Simulation summary

[HSE06] rhombohedral Sr4BaO5 (R-3m): computed band gap = 4.32 eV
[r²SCAN+rVV10] monoclinic Ba5Ru2O11 (C2/c), (110) slab: surface energy per unit area = 0.97 J/m^2
[r2SCAN] tetragonal V18RbS4 (P4/mmm): ρ = 5.27 g/cm³, signed distance to the hull of all other phases (positive above) = 48 meV/atom, cohesive energy Ec = 4.63 eV atom⁻¹, DOS at the Fermi level = 0.93 per eV per atom
[r²SCAN+rVV10] HfTi2O6 (C2/m), (11-2) surface (remark: perhaps lowered by a distortion): surface energy per unit area = 1.22 J/m^2
[r2SCAN] monoclinic NiWP6 (C2/m): net magnetization = 0.00 μ_B/atom
[r²SCAN+rVV10, with faces that a learned potential relaxed and DFT didn't] orthorhombic Zr2KSe4 (Cmcm): formation energy of a 5 nm nanoparticle from MLIP-relaxed slabs (no DFT relaxation) = -1.443 eV atom⁻¹
[r²SCAN+rVV10] orthorhombic Bi2SiS4 (Ccce), neutral Bi monovacancy (V_Bi), Bi-rich chemical potentials: formation energy E_f = 0.57 eV
[r²SCAN+rVV10] orthorhombic In4SeS5 (Pmmn): volume = 24.3 Å³/atom
[HSE06] orthorhombic HfAlNaO4 (Pnma): computed band gap = 6.07 eV
[r2SCAN] rhombohedral GeB2O4 (R-3): compression modulus = 49 GPa
[r2SCAN] PaIrSi (F-43m), (100) surface: E_vac − EF = 3.70 eV
[r2SCAN] cubic WGe (P2_13), (201) slab: E_vac − EF = 4.54 eV
[r2SCAN] monoclinic Ti5HfN5 (C2/m): compression modulus = 248 GPa
[r²SCAN+rVV10] tetragonal Al2Ge2TeO10 (P4_2/mnm): CBM effective mass = 0.40 m_e
[HSE06] triclinic V12AuCa3O32 (P1): computed band gap = 1.82 eV
[r2SCAN] hexagonal HgNb2Ti4B10O2 (P-6m2): net magnetization = 0.00 μ_B/atom
[r2SCAN] hexagonal PtGe (P6_3/mmc): compression modulus = 167 GPa
[r2SCAN] triclinic Re2WRuNi2O11F (P-1): net magnetization = 0.00 μ_B/atom
[HSE06] triclinic ReBi4AgO10 (P-1): net magnetization = 0.00 μ_B/atom
[r2SCAN] ZrCuSiAs-type ZnLaAsO, neutral Zn monovacancy (V_Zn), Zn-rich chemical potentials: formation energy E_f = 1.54 eV
[an optimally tuned hybrid with spin-orbit coupling] tetragonal AlGaSb2 (P-4m2): computed band gap = 1.23 eV
[r2SCAN] orthorhombic TiCa2O4 (Pbam), (101) slab: surface energy per unit area = 0.92 J/m^2
[r2SCAN] Ga2Mo3O12 (R-3): volume = 16.3 Å³/atom
[r²SCAN+U] Sr3MnTi4O12 (P42/nmc): volume = 11.6 Å³/atom
[r2SCAN] orthorhombic Ag5Os9Hf12 (Cmmm): ρ = 16.03 g/cm³, signed distance to the hull of all other phases (positive above) = 60 meV/atom, cohesive energy Ec = 6.80 eV atom⁻¹, DOS at the Fermi level = 0.39 per eV per atom
[r2SCAN] cubic PtGe2 (Pa-3): net magnetization = 0.00 μ_B/atom
[r2SCAN] hexagonal InNiEr (P-62m): ρ = 9.73 g/cm³, signed distance to the hull of all other phases (positive above) = 6 meV/atom, DOS at the Fermi level = 0.83 per eV per atom
[r²SCAN+rVV10] hexagonal Zr2Sc5Pb2N6 (P6_3/mmc), (0001) slab: E_vac − EF = 4.77 eV
[r²SCAN+rVV10] rhombohedral LuKO2 (R-3m): volume = 15.1 Å³/atom
[r²SCAN+rVV10] LiBa2Sr2BiTe3 (P63/mmc): volume = 37.2 Å³/atom
[r2SCAN] CsTb7Ni4Cu12Si14Sb2 (P4/mmm) (remark: 4f moments left out): net magnetization = 0.00 μ_B/atom
[HSE06] cubic Ga5Sc3O12 (Ia-3d): volume = 10.7 Å³/atom